Simulation summary

Compound, Space group, Functional, "Lead of the lowest order, collinear or not, over parallel spins [meV per magnetic atom]"
double perovskite CrFeLa2O6, No. 14, r²SCAN+U, 24